How well do first-principles methods describe Te6O11Cl2 (Cmcm)?

Density
- calculated, r²SCAN+rVV10: 5.52 g/cm³
- experiment: 5.52 g/cm³ (X-ray density)